{"formula": "AsNb4Ni", "sg": "P4/mcc", "xc": "r²SCAN", "Fermi-level density of states [per eV per atom]": 0.75}
{"formula": "Mn2ScO6", "sg": "P-31m", "xc": "r2SCAN+U", "unscreened plasma frequency [eV]": 1.11, "v_F,rms [×10⁵ m/s]": 0.70, "product of resistivity and mean free path [×10⁻¹⁶ Ω m²]": 31.0, "ħω_p,min [eV]": 1.05, "maximum plasma frequency [eV]": 1.21, "resistivity–mean free path product along the best axis [×10⁻¹⁶ Ω m²]": 27.4}
{"formula": "cubic perovskite lead hafnium oxide", "xc": "r²SCAN", "E_above_hull [meV atom⁻¹]": 61, "cohesive energy (E_coh) [eV/atom]": 6.26, "mass per unit volume [g/cm^3]": 10.21, "heat of formation with spin-orbit effects included [eV/atom]": -2.648}
{"formula": "Cs2LiCmI6", "sg": "Fm-3m", "xc": "r2SCAN+rVV10", "size of the spin moment μ_S per curium atom with spin-orbit interaction included [μ_B]": 6.64, "total spin moment M_spin with spin–orbit coupling (SOC) [μB per formula unit]": 6.84}
{"formula": "Cr2GaMnTe6", "sg": "R3", "xc": "r2SCAN+rVV10", "Fermi-level density of states [per eV per atom]": 0.22}
{"formula": "Au2Sn2Zn3", "sg": "P6_3/mmc", "xc": "r²SCAN", "cell volume per atom [Å³/atom]": 19.8}
{"formula": "Cs2ThF6", "sg": "Immm", "xc": "r²SCAN", "electron DOS effective mass [m_0]": 1.8, "CB effective density of states at room temperature [cm^-3]": 6.1e+19, "energy difference between the first and second conduction bands [eV]": 0.22, "valence-band hole effective mass [m_0]": 7.8, "m*_DOS,h [m_0]": 12, "valence-band effective DOS at room temperature [cm^-3]": 1e+21}
{"formula": "AlIrPdSc", "sg": "F-43m", "xc": "r²SCAN", "stiffness coefficient c11 [GPa]": 179, "stiffness coefficient c12 [GPa]": 170, "stiffness coefficient c44 [GPa]": 78.9}
{"formula": "Cl6CsRe", "sg": "C2/c", "xc": "r2SCAN+rVV10", "Cs-site V_zz [×10²¹ V/m²]": -1.73, "Cs quadrupolar asymmetry parameter η_Q": 0.00, "magnitude of C_Q(Cs) [MHz]": 0.143, "highest NQR transition frequency for Cs [MHz]": 0.031, "Re-site V_zz [×10²¹ V/m²]": 11.4, "Re quadrupolar asymmetry parameter η_Q": 0.41}
{"formula": "C18H28CuN6O10", "sg": "P-1", "xc": "r2SCAN+rVV10", "cell volume per atom [Å³/atom]": 8.8}
{"formula": "BaCaGeSe4", "sg": "P2_1/m", "xc": "r2SCAN+rVV10", "E_above_hull [meV atom⁻¹]": 31, "cohesive energy (E_coh) [eV/atom]": 4.27, "mass per unit volume [g/cm^3]": 4.73}
{"formula": "Na3PtRh3O8", "sg": "R-3m", "xc": "r²SCAN", "cell volume per atom [Å³/atom]": 11.6}
{"formula": "Ni3Pt4Ta2", "sg": "C2/m", "xc": "r²SCAN", "NN Ta–Ni separation [angstrom]": 2.58, "NN Ni–Pt separation [angstrom]": 2.62}
{"formula": "CdLi2O4Pb", "sg": "I-42m", "xc": "r²SCAN", "conduction-band effective mass [m_0]": 0.26}
{"formula": "TiNbZn", "sg": "Fmm2", "xc": "r²SCAN", "Ti-site V_zz [×10²¹ V/m²]": 1.19, "Ti quadrupolar asymmetry parameter η_Q": 0.16, "magnitude of C_Q(Ti) [MHz]": 7.09, "highest NQR transition frequency for Ti [MHz]": 1.52, "Nb-site V_zz [×10²¹ V/m²]": 2.72, "Nb quadrupolar asymmetry parameter η_Q": 0.71}
{"formula": "Na2NiV2O4F6·2H2O", "sg": "P2_1/c", "xc": "r2SCAN+U", "stiffness coefficient c46 [GPa]": -3.3}